{"formula": "monoclinic ordered AlTe0.5S0.5", "sg": "C2/m", "xc": "r2SCAN+D3(BJ)", "electron effective mass [electron masses]": 0.45}
{"formula": "MgCd2ZnS4", "sg": "R3m", "xc": "r2SCAN", "electron effective mass [electron masses]": 0.20}
{"formula": "K3PSe3S", "sg": "Cm", "xc": "PBEsol+SOC", "remark": "doubtful", "electron effective mass [electron masses]": 1.51}
{"formula": "RbCsMgBr4", "sg": "I4mm", "xc": "TASK", "electron effective mass [electron masses]": 0.49}
{"formula": "tetragonal Li2GeN2", "sg": "I4/mmm", "xc": "AM05", "electron effective mass [electron masses]": 0.46}
{"formula": "rhombohedral ScSb3S6", "sg": "R-3", "xc": "PBEsol", "electron effective mass [electron masses]": 0.66}
{"formula": "tetragonal AlBN2", "sg": "P-4m2", "xc": "r2SCAN", "electron effective mass [electron masses]": 0.40}
{"formula": "tetragonal BiCaBaF", "sg": "P4/nmm", "xc": "BEEF-vdW", "electron effective mass [electron masses]": 0.76}
{"formula": "orthorhombic AgSbS2", "sg": "Pnma", "xc": "BEEF-vdW", "electron effective mass [electron masses]": 0.38}
{"formula": "monoclinic HfTiZrS6", "sg": "Cm", "xc": "HSE06+D3(BJ)", "remark": "doubtful", "electron effective mass [electron masses]": 0.64}
{"formula": "trigonal SnZr2SSe5", "sg": "P3m1", "xc": "HSE06+D3(BJ)", "electron effective mass [electron masses]": 0.42}
{"formula": "tetragonal ordered In0.2Ga0.8As", "sg": "I-4m2", "xc": "v2-sregTM", "electron effective mass [electron masses]": 0.04}
{"formula": "triclinic ZrHgAg2S2TeSe", "sg": "P1", "xc": "HSE06", "remark": "doubtful", "electron effective mass [electron masses]": 0.68}
{"formula": "rhombohedral Al2Ga2BAs5", "sg": "R3m", "xc": "TASK", "electron effective mass [electron masses]": 0.11}
{"formula": "monoclinic Ag3LiGe2O6", "sg": "P21", "xc": "PBEsol", "remark": "doubtful: the gap is so narrow that the bands may be inverted", "electron effective mass [electron masses]": 0.41}
{"formula": "tetragonal Na2Ca2SeTeF2", "sg": "P4mm", "xc": "HISS", "electron effective mass [electron masses]": 0.33}
{"formula": "orthorhombic ZrLi2GeN2O2", "sg": "Pmm2", "xc": "LDA", "electron effective mass [electron masses]": 0.31}
{"formula": "ScInN2", "sg": "I41/amd", "xc": "PBEsol", "electron effective mass [electron masses]": 0.21}
{"formula": "cubic Be3MgSe4", "sg": "P-43m", "xc": "HSE06", "electron effective mass [electron masses]": 0.39}
{"formula": "cubic RhZrLiSi", "sg": "F-43m", "xc": "WC", "electron effective mass [electron masses]": 0.46}
{"formula": "monoclinic Zn6Se5O", "sg": "Pm", "xc": "HSE06", "electron effective mass [electron masses]": 0.15}
{"formula": "cubic PtZrBa2O6", "sg": "Fm-3m", "xc": "PBEsol", "remark": "doubtful", "electron effective mass [electron masses]": 0.42}
{"formula": "monoclinic LiNa3Cs2P2", "sg": "Pm", "xc": "r2SCAN", "electron effective mass [electron masses]": 0.20}
{"formula": "Hf4Au4InGa3", "sg": "P-43m", "xc": "r2SCAN", "electron effective mass [electron masses]": 0.40}